First-principles data

VMnB₂ (space group Amm2), (010) slab, 4.5 Å film; PBEsol (remark: doubtful); average nearest-neighbor distance 1.932 Å; slab thickness d between the centres of the outermost atoms 2.881 Å; shortest nearest-neighbor distance 1.709 Å